DFT results

With r2SCAN, we obtain for Co3Ni (space group Pm-3m, No. 221) a magnetisation of 1.71 T and a spin polarisation at Fermi level of -67 %.